At the SevenNet-0+D3(BJ) (machine-learned potential) level, CN4Si2 (space group Aea2, No. 41) (biaxial ε∥ = -0.5%, (001) plane) shows a volume of 13.2 Å³/atom.

At the r2SCAN level, ordered Sn0.1Ge0.3Si0.6 (space group I-4m2, No. 119) shows a volume of 22.2 Å³/atom.

According to r2SCAN+rVV10, CoGeTi (space group P-62m, No. 189) has a volume of 13.4 Å³/atom.

At the HSE06 level, full-Heusler Co2FeGe shows a volume of 11.7 Å³/atom.